DFT results

| compound | symmetry | system | functional | theoretical minimum direct energy gap [eV] |
|---|---|---|---|---|
| trigonal CdZnS2 | P3m1, No. 156 | -4.5% biaxial strain in the (0001) plane | LDA | 0.950 |